Q: What does PBEsol give for the tetragonal ordered CoIn0.2Al0.8(1 1 0) surface (P4/mmm) (8.0 Å film)?
A: The near-Fermi-level density of states (DOS, window half-width ≈ 0.2 eV) is 0.873 states/eV per atom.

Task: estimate the LDA result for a (10-11)-oriented slab of RhPt intermetallic (about 9 Å thick ({533} on the underlying cubic axes), with Ag for the outermost Pt).
Answer: near-Fermi-level density of states (DOS, window half-width ≈ 0.2 eV) 1.619 states/eV per atom

Q: What does r²SCAN give for monoclinic Ag5F3Br2 (C2/m)?
A: The Debye temperature ΘD from the average sound velocity is 102.4 K.

Q: What does PBEsol give for orthorhombic Ta3Mo intermetallic (Pmma)?
A: The volume per atom is 17 A^3/atom.

Task: estimate the r²SCAN result for the (1 0 1) surface of tetragonal Ca3La4 intermetallic (I4/mmm) (3.7 Å film).
Answer: average nearest-neighbor distance 3.489 Å and closest atom–atom distance 3.380 Å

Q: What does PBEsol give for trigonal BaNbP2O8 (P-3m1)?
A: The enthalpy of formation is -2.6 eV per atom.

Task: estimate the HSE06 result for the neutral V_Cu defect (next to 1 Au and 11 Cu) in orthorhombic AuCu4 intermetallic (Immm) (35-atom cell).
Answer: near-Fermi-level density of states (DOS, window half-width ≈ 0.4 eV) 0.230 states/eV per atom

Task: estimate the rVV10 result for monoclinic PbGe2Br6 (C2/m).
Answer: computed direct gap Eg,dir 2.058 eV

Task: estimate the r²SCAN result for Cl substituting for Se (next to 1 Cd, 2 Pb and 3 Sn) in PbCdSn2Se4 (P2/m) (1 in 16) (remark: doubtful: the cells may differ in a second way, such as a distortion that only some of them made, so their differences needn't come from the stated change).
Answer: substitution energy E_sub -0.3 eV

Task: estimate the HSE06 result for the neutral V_Au defect (site 2 of 7) in orthorhombic Au13Cu3 intermetallic (Amm2) (32-atom cell).
Answer: near-Fermi-level density of states (DOS, window half-width ≈ 0.4 eV) 0.212 states/eV per atom

Q: What does r2SCAN+rVV10 give for orthorhombic ScAlGe (scandium aluminum germanide) (Cmcm) (remark: doubtful: it includes the strain energy of another functional's geometry)?
A: The enthalpy of formation is -0.7 eV per atom.

Q: What does GW (G₀W₀@r2SCAN) give for Br substituting for Cl (18-fold site) in Ba7F12Cl2 (P-6) (1 in 4)?
A: The computed largest energy gap near the Fermi level is 8.813 eV and the computed energy gap between occupied and unoccupied states is 8.813 eV.

Task: estimate the r2SCAN+D3(BJ) result for a neutral S-on-Sn antisite in Sn3PtS8 (R-3m) (24-atom cell, from the pure elements).
Answer: defect formation energy 3.4 eV

Q: What does PET-OMat-S (machine-learned potential) give for tetragonal TaW4Ir5 intermetallic (P4/mmm)?
A: The volume per atom is 15 A^3/atom.

Q: What does SOGGA give for a (001)-oriented slab of TiZnBi intermetallic (about 14 Å thick ({001} on the underlying tetragonal axes))?
A: The near-Fermi-level density of states (DOS, window half-width ≈ 0.2 eV) is 0.641 states/eV per atom.

Q: What does r²SCAN give for the (0 1 0) surface of monoclinic Ru2CoNiGe4 (ruthenium cobalt nickel germanide) (Cm) (5.6 Å film)?
A: The surface formation energy is 1.7 J/m^2.

Task: estimate the MACE-MPA-0+D3(BJ) (machine-learned potential) result for the neutral V_Se defect in monoclinic CdHg2S2Se (C2) (24-atom cell, from the pure elements).
Answer: defect formation energy 1.4 eV

Task: estimate the MACE-MPA-0 (machine-learned potential) result for the (101) surface of La2Y4Sn3O2 (I4/mmm) (13.7 Å film).
Answer: surface formation energy 0.8 J/m^2

Q: What does r²SCAN give for orthorhombic Zn4SSe2Te (Amm2)?
A: The computed largest energy gap near the Fermi level is 1.121 eV and the computed energy gap between occupied and unoccupied states is 1.121 eV.

Task: estimate the r2SCAN+rVV10 result for rhombohedral ScFe6Ge4 (scandium iron germanide) (R-3m) (remark: not the ground state).
Answer: near-Fermi-level density of states (DOS, window half-width ≈ 0.4 eV) 0.488 states/eV per atom, degree of spin polarisation around EF -21.38 % and largest on-site spin moment 2.777 μB

Task: estimate the WC result for Ru2O5 (C2/m).
Answer: volume per atom 13 A^3/atom

Task: estimate the HSE06 result for the (0 1 0) surface of orthorhombic PbSn2Te3 (lead tin telluride) (Immm) (6.3 Å film).
Answer: computed band gap 1.2 eV

Task: estimate the OFR2 result for rhombohedral KLi2Au3P2 (potassium lithium gold phosphide) (R-3m).
Answer: volume per atom 21 A^3/atom

Task: estimate the PBEsol result for the (1 1 0) surface of tetragonal Mn4Co3Ni intermetallic (P4/mmm) (4.0 Å film).
Answer: surface formation energy 2.6 J/m^2

Task: estimate the r²SCAN result for the (1 1 0) surface of cubic TiAuCuIn intermetallic (F-43m) (6.8 Å film).
Answer: WF 4.6 eV

Task: estimate the v2-sregTM result for a (10-10)-oriented slab of Mg6La2Ge3 (magnesium lanthanum germanide) (about 7 Å thick (on the ordered crystal's own axes), with Sn for the outermost Ge).
Answer: WF 3.9 eV

Task: estimate the r2SCAN+SOC result for the Pb_Ga defect (site 3 of 5) in triclinic Rh3Ga5 intermetallic (P-1) (1 in 20).
Answer: near-Fermi-level density of states (DOS, window half-width ≈ 0.4 eV) 0.300 states/eV per atom

Task: estimate the HSE12 result for the (010) surface of Ca2CrNbO6 (P21/c) (5.5 Å film) (remark: not the ground state).
Answer: electron affinity χ 1.9 eV

Task: estimate the HSE06 result for the (11-20) surface of trigonal Pt2AuZn7 intermetallic (P3m1) (8.5 Å film).
Answer: near-Fermi-level density of states (DOS, window half-width ≈ 0.2 eV) 0.284 states/eV per atom

Task: estimate the SevenNet-l3i5 (machine-learned potential) result for triclinic Pd8NiPt3 intermetallic (P1).
Answer: enthalpy of formation 0.0 eV per atom

Task: estimate the PBEsol result for the (1 0 0) surface of tetragonal YFeIrSi2 (yttrium iron iridium silicide) (I-4m2) (6.0 Å film).
Answer: WF 4.3 eV

Q: What does r2SCAN-L give for the Au_Ir defect (next to 4 In and 8 Ir) in tetragonal ordered Ir3In0.5Al0.5 (P4/mmm) (1 in 24) (remark: doubtful: it includes the strain energy of another functional's geometry)?
A: The substitution energy E_sub is 0.2 eV.